Computed values

crystal; space group; functional; maximum principal index of refraction at λ = 532 nm
lanthanum gallium nitride LaGaN₂; Pbca; r2SCAN with the gap of HSE06, with independent particles; 2.68